DFT-r2SCAN run on CoPt2Zn8 [#71] finished: mean Bader basin volume V_Bader of Co = 13.1 Å3, mean Bader basin volume V_Bader of Pt = 20.6 Å3, mean Bader basin volume V_Bader of Zn = 12.5 Å3
DFT-r2SCAN run on Hf2NiGa3 [#8] finished: mean Bader basin volume V_Bader of Hf = 15.0 Å3, mean Bader basin volume V_Bader of Ni = 15.4 Å3, mean Bader basin volume V_Bader of Ga = 17.1 Å3
DFT-r2SCAN run on VNi6Cu [P-6m2] finished: mean Bader basin volume V_Bader of V = 9.2 Å3, mean Bader basin volume V_Bader of Ni = 11.1 Å3, mean Bader basin volume V_Bader of Cu = 10.3 Å3
r2SCAN+rVV10 run on Sr3PtI3 [#11] finished: mean Bader basin volume V_Bader of Sr = 20.4 Å3, mean Bader basin volume V_Bader of Pt = 44.2 Å3, mean Bader basin volume V_Bader of I = 53.5 Å3
r2SCAN+U run on InV(PO4)2 [#12] finished: mean Bader basin volume V_Bader of In = 11.5 Å3, mean Bader basin volume V_Bader of V = 8.1 Å3, mean Bader basin volume V_Bader of P = 2.8 Å3, mean Bader basin volume V_Bader of O = 14.0 Å3
r2SCAN+rVV10 run on In5Se5Br [Pmn21] finished: mean Bader basin volume V_Bader of In = 21.3 Å3, mean Bader basin volume V_Bader of Se = 31.0 Å3, mean Bader basin volume V_Bader of Br = 32.7 Å3
DFT-r2SCAN run on Rb2AgBrF3 [#38] finished: mean Bader basin volume V_Bader of Rb = 26.7 Å3, mean Bader basin volume V_Bader of Ag = 20.4 Å3, mean Bader basin volume V_Bader of Br = 40.2 Å3, mean Bader basin volume V_Bader of F = 16.2 Å3
DFT-r2SCAN run on SrRu2Sn2B [#123] finished: mean Bader basin volume V_Bader of Sr = 18.6 Å3, mean Bader basin volume V_Bader of Ru = 18.4 Å3, mean Bader basin volume V_Bader of Sn = 24.4 Å3, mean Bader basin volume V_Bader of B = 10.3 Å3
r2SCAN+rVV10 run on Fr2FeSe2 [#72] finished: mean Bader basin volume V_Bader of Fr = 43.6 Å3, mean Bader basin volume V_Bader of Fe = 13.8 Å3, mean Bader basin volume V_Bader of Se = 39.2 Å3
DFT-r2SCAN run on YZr5In6 [Immm] finished: mean Bader basin volume V_Bader of Y = 16.7 Å3, mean Bader basin volume V_Bader of Zr = 18.9 Å3, mean Bader basin volume V_Bader of In = 26.6 Å3
DFT-r2SCAN run on Y5In [Cmmm] finished: mean Bader basin volume V_Bader of Y = 26.7 Å3, mean Bader basin volume V_Bader of In = 45.5 Å3
DFT-r2SCAN run on NiPS [#29] finished: mean Bader basin volume V_Bader of Ni = 10.3 Å3, mean Bader basin volume V_Bader of P = 15.0 Å3, mean Bader basin volume V_Bader of S = 17.4 Å3
DFT-r2SCAN run on In2Sn3S7 [#11] finished: mean Bader basin volume V_Bader of In = 15.2 Å3, mean Bader basin volume V_Bader of Sn = 20.7 Å3, mean Bader basin volume V_Bader of S = 26.6 Å3
DFT-r2SCAN run on AgCu2O4 [#88] finished: mean Bader basin volume V_Bader of Ag = 14.0 Å3, mean Bader basin volume V_Bader of Cu = 9.1 Å3, mean Bader basin volume V_Bader of O = 10.8 Å3
DFT-r2SCAN run on Au7Zn [Fm-3m] finished: mean Bader basin volume V_Bader of Au = 17.9 Å3, mean Bader basin volume V_Bader of Zn = 12.1 Å3
DFT-r2SCAN run on Ta2FeSi2 [C2/m] finished: mean Bader basin volume V_Bader of Ta = 14.4 Å3, mean Bader basin volume V_Bader of Fe = 12.3 Å3, mean Bader basin volume V_Bader of Si = 14.5 Å3
r2SCAN+rVV10 run on Pb2CdUS6 [#146] finished: mean Bader basin volume V_Bader of Pb = 25.3 Å3, mean Bader basin volume V_Bader of Cd = 16.8 Å3, mean Bader basin volume V_Bader of U = 17.4 Å3, mean Bader basin volume V_Bader of S = 28.1 Å3
r2SCAN+U run on CeFe2F8 [Cm] finished: mean Bader basin volume V_Bader of Ce = 17.3 Å3, mean Bader basin volume V_Bader of Fe = 8.5 Å3, mean Bader basin volume V_Bader of F = 13.8 Å3
DFT-r2SCAN run on Y3Co2Ge4 [#12] finished: mean Bader basin volume V_Bader of Y = 15.8 Å3, mean Bader basin volume V_Bader of Co = 18.0 Å3, mean Bader basin volume V_Bader of Ge = 23.2 Å3
DFT-r2SCAN run on Na2ScInS4 [#10] finished: mean Bader basin volume V_Bader of Na = 9.1 Å3, mean Bader basin volume V_Bader of Sc = 10.2 Å3, mean Bader basin volume V_Bader of In = 14.9 Å3, mean Bader basin volume V_Bader of S = 30.4 Å3
r2SCAN+rVV10 run on Cs2LiCaI5 [#36] finished: mean Bader basin volume V_Bader of Cs = 39.8 Å3, mean Bader basin volume V_Bader of Li = 4.3 Å3, mean Bader basin volume V_Bader of Ca = 14.9 Å3, mean Bader basin volume V_Bader of I = 57.5 Å3
DFT-r2SCAN run on LiMgPdSn-type VCoRuSi finished: mean Bader basin volume V_Bader of V = 8.9 Å3, mean Bader basin volume V_Bader of Co = 11.2 Å3, mean Bader basin volume V_Bader of Ru = 16.6 Å3, mean Bader basin volume V_Bader of Si = 12.0 Å3
r2SCAN+U+rVV10 run on FrKMnCl4 [#11] finished: mean Bader basin volume V_Bader of Fr = 42.8 Å3, mean Bader basin volume V_Bader of K = 21.5 Å3, mean Bader basin volume V_Bader of Mn = 13.4 Å3, mean Bader basin volume V_Bader of Cl = 34.8 Å3
r2SCAN+U run on CoNb2O6 [#12] finished: mean Bader basin volume V_Bader of Co = 9.0 Å3, mean Bader basin volume V_Bader of Nb = 9.1 Å3, mean Bader basin volume V_Bader of O = 12.7 Å3
DFT-r2SCAN run on MoMnPt2 [#123] finished: mean Bader basin volume V_Bader of Mo = 13.1 Å3, mean Bader basin volume V_Bader of Mn = 10.6 Å3, mean Bader basin volume V_Bader of Pt = 18.1 Å3
DFT-r2SCAN run on Eu2YbCoC4 [#12] finished: mean Bader basin volume V_Bader of Eu = 19.1 Å3, mean Bader basin volume V_Bader of Yb = 15.7 Å3, mean Bader basin volume V_Bader of Co = 17.0 Å3, mean Bader basin volume V_Bader of C = 13.8 Å3
DFT-r2SCAN run on Nb5Ru10ZnB4 [#83] finished: mean Bader basin volume V_Bader of Nb = 12.7 Å3, mean Bader basin volume V_Bader of Ru = 15.7 Å3, mean Bader basin volume V_Bader of Zn = 11.1 Å3, mean Bader basin volume V_Bader of B = 7.2 Å3
DFT-r2SCAN run on AmGeF7 [#4] finished: mean Bader basin volume V_Bader of Am = 17.2 Å3, mean Bader basin volume V_Bader of Ge = 5.4 Å3, mean Bader basin volume V_Bader of F = 14.5 Å3
DFT-r2SCAN run on Sr2RhPdH6 [#139] finished: mean Bader basin volume V_Bader of Sr = 17.2 Å3, mean Bader basin volume V_Bader of Rh = 18.3 Å3, mean Bader basin volume V_Bader of Pd = 20.6 Å3, mean Bader basin volume V_Bader of H = 6.2 Å3
DFT-r2SCAN run on SrBe2AsP [#107] finished: mean Bader basin volume V_Bader of Sr = 18.8 Å3, mean Bader basin volume V_Bader of Be = 2.4 Å3, mean Bader basin volume V_Bader of As = 33.1 Å3, mean Bader basin volume V_Bader of P = 31.6 Å3
DFT-r2SCAN run on Mg5Ga5Al2 [#12] finished: mean Bader basin volume V_Bader of Mg = 7.1 Å3, mean Bader basin volume V_Bader of Ga = 30.9 Å3, mean Bader basin volume V_Bader of Al = 18.0 Å3
r2SCAN+rVV10 run on Ga2SbP [#115] finished: mean Bader basin volume V_Bader of Ga = 17.5 Å3, mean Bader basin volume V_Bader of Sb = 33.8 Å3, mean Bader basin volume V_Bader of P = 27.3 Å3